Calculated properties

When K7CN2 (space group C2/m) is calculated with GGA-PBEsol, the calculated density is 1.12 g/cm^3, the decomposition energy (negative if stable) is 33 meV/atom and the DOS at the Fermi level is 0.41 per eV per atom.